Simulation summary

gaseous Ga(OH)(Me-amd)2, name: bis(N,N'-dimethylacetamidinato)(hydroxo)gallium / ωB97X-D3(BJ) / r(Ga-O): 1.817 Å / shortest center-to-ligand Ga-N distance: 1.975 Å / longest Ga(center)–N(ligand) distance: 2.140 Å / minimum N-Ga-N angle: 64 deg / max. bond angle N-Ga-N: 155 deg / narrowest N–Ga–O angle: 102 deg